Q: What does r2SCAN ΔSCF on r2SCAN+rVV10 geometries give for a Co atom (bonded to 7 C) of intact adsorbed CoCp(CO)2 on clean α-Al2O3(0001) surface (adsorbed at a surface density of 0.73 × 10¹⁴ per cm²) (remark: its lab check passed, but had no case like this; its calibration, in a metal, may not carry over; less sure, as electrons probably drifted into a level that the hole pulls down; less sure for a transition metal in a compound)?
A: The core-level Co 2p3/2 binding energy (from the vacuum level of the adsorbate-free surface, calibrated to one measured line) is 787.06 eV.

Q: What does DFT-r2SCAN give for an In atom (neighbours O at 2.11, 2.11, 2.17, 2.17 and 2.24 Å; nearest metal In at 3.09 Å; 2.2 Å from the defect) at an O vacancy (charge +1; the missing O was bonded to 4 In; nearest metals In at 2.0 Å, In at 2.2 Å, In at 2.3 Å, In at 3.0 Å and Ga at 3.2 Å) in a-In-Ga-O (cation ratio In:Ga = 3:1) (remark: not checked against measurements; a learned potential made the glass; it may ionize in a larger cell; this method's Ga and In couplings were 30 to 70% too small in two measured radicals; the isotropic part lacks core polarization; this form is never the stable one in HSE06)?
A: The isotropic ¹¹⁵In hyperfine coupling is 389 MHz, the principal ¹¹⁵In hyperfine value (smallest in size) is 375 MHz, the principal ¹¹⁵In hyperfine value (middle in size) is 377 MHz and the principal ¹¹⁵In hyperfine value (largest in size) is 414 MHz.

Q: What does RPBE on rescaled r2SCAN geometries (VASP) give for interstitial O at the intrinsic stacking fault on (111) in Al in Fm-3m (remark: not checked against measurements)?
A: The segregation energy (on the lowest site in the fault, negative if bound) is 0.010 eV.

Task: estimate the CCSD(T)//ωB97X-D3(BJ) result for the gas-phase dissociative ionization e⁻ + GaMe(NH2)2 → Ga(NH2)2 + CH3⁺ + 2 e⁻ (remark: not checked against measurements).
Answer: thermochemical threshold energy at 0 K 13.20 eV

Q: What does HSE06 ΔSCF on r2SCAN+rVV10 geometries give for a surface Zn atom (bonded to 3 O, and to O of the adsorbate; 1.7 Å below the adsorbate-free surface's top heavy atom) beside intact adsorbed RuO4 on bare a-InGaZnO4 surface (adsorbed at a surface density of 0.86 × 10¹⁴ per cm²) (remark: its lab check passed, but had no case like this; one small patch, and a learned potential made the glass; its calibration, in a metal, may not carry over)?
A: The core-level Zn 2p3/2 binding energy (from the vacuum level of the adsorbate-free surface, calibrated to one measured line) is 1027.93 eV.

Task: estimate the r2SCAN+rVV10 result for Pt(MeCp)Me3 adsorbed on Si0.5Ge0.5(100)-(2×1), with one Cl on each dimer atom (coverage 0.82 × 10¹⁴ cm⁻², molecular state) (remark: one random arrangement of the alloy).
Answer: net Bader charge on the adsorbate 0.02 e and vacuum level shift on adsorption -0.10 eV

Q: What does LAK + Boltzmann transport with a constant mean free path give for La3Sn5 in Cmcm (r2SCAN-optimized geometry with lattice parameters b < a < c) (remark: the same calculation in r2SCAN missed its lab check)?
A: The apparent carrier density from the size of the mean Hall coefficient at 295 K is 1.05 ×10²² cm⁻³ and the Hall mobility at 295 K per nm of mean free path is 2.19 cm²/(V s).

Q: What does optB88-vdW//rev-vdW-DF2 give for CH3CH2C(O)CHCHCHC(ads) on Ru(0001) (remark: the same calculation in rev-vdW-DF2 missed its lab check)?
A: The formation energy (against CH4(g), H2O(g) and H2(g)) is 5.19 eV.

Q: What does rev-vdW-DF2 give for a 3-layer stack of WS2 in AbA BcB CbC stacking (sites lettered from the bottom, anions in capitals) (remark: not checked against measurements)?
A: The valence band maximum relative to the vacuum above is -5.447 eV and the conduction band minimum relative to the vacuum above is -4.243 eV.

Q: What does HSE06+rVV10 on r2SCAN+rVV10 geometries give for one Sc atom on free-standing monolayer GaS with one S vacancy in the upper face (where it lands from above, in a periodic sheet of 63 atoms)?
A: The highest filled level relative to the vacuum (on the atom's side) is -5.07 eV and the lowest empty level relative to the vacuum (on the atom's side) is -3.66 eV.

Task: estimate the rev-vdW-DF2 result for cyclo[CCCH2CHCHCHCHCH] on Si-terminated IrSi(011) (axes b < a < c).
Answer: shortest bond from adsorbate C to surface Ir 2.06 Å, shortest bond from adsorbate C to surface Si 1.92 Å and longest C-C bond length within the adsorbate 1.54 Å

Task: estimate the rev-vdW-DF2 result for ruthenium(III) bromide (RuBr3) in P63/mcm (remark: not checked against measurements; has imaginary modes; open d shells are described poorly without a U).
Answer: formation energy (from solid Ru and Br₂ gas) -0.53 eV per atom

Q: What does DFT-r2SCAN give for F on N's site next to interstitial H in wurtzite GaN in P63mc (charge +1) (remark: such values missed their lab check)?
A: The initial-state N 1s binding-energy shift from the perfect crystal (one atom 3.4 Å from the defect's centre) is 0.39 eV, the initial-state N 1s binding-energy shift from the perfect crystal (one atom 3.5 Å from the defect's centre, the lower in value of 2 sorts there) is 0.32 eV and the initial-state N 1s binding-energy shift from the perfect crystal (one atom 3.5 Å from the defect's centre, the higher in value of 2 sorts there) is 0.49 eV.

Task: estimate the HISS result for interstitial H near the interface of amorphous SiO2 on amorphous InGaZnO4 (0.3 Å into the amorphous SiO2 from interface 2, bonded to 1 O at charge +1, bonded to 1 In + 1 Zn at charge -1) (remark: one site in one model; one charge is only metastable; the H stays a proton, with its electrons on the stack's own atoms; a charge may be bound only by the small cell; the same calculation in HSE06 missed its lab check).
Answer: transition level above valence band of amorphous InGaZnO4 (0/-1) 3.74 eV

Q: What does DFT-HSE06 give for BaPdSb2 in Cmcm (r2SCAN-relaxed structure, a < c < b) (remark: without dispersion, so weakly bound layers or chains may lie too far apart)?
A: The ballistic conductance per area (across the (111) plane) is 0.297 ×10¹⁵ S/m².

Q: What does transition-state theory on optB88-vdW//r2SCAN+rVV10 give for the reaction MoCl5 → MoCl4* + Cl* on amorphous WO3 slab with a surface OH density of 4.1 per nm², modeling the native oxide on tungsten (A = 1.46 nm², P = 10 Pa) (remark: r2SCAN+rVV10 missed its lab check on sticking probabilities; one patch of a glass that a learned potential made; the saddle may be that of another motion; with estimated vibrations)?
A: The log10 of the rate constant of the reaction from the adsorbed state in s⁻¹ (250 °C) is 7.6.